DFT results

When the (110) surface of MoGeSi (I4mm) (9.3 Å film) is calculated with LDA, the average DOS within approximately ±0.2 eV of the Fermi level is 0.596 states/eV per atom.
We ran PBEsol on the (110) surface of Fe2CoNi (Pmmm) (8.1 Å film) and found that its average DOS within approximately ±0.2 eV of the Fermi level is 1.105 states/eV per atom, its electron spin polarization in an energy window around E_F is -57.27 % and its maximum site-projected spin moment is 2.721 μ_B.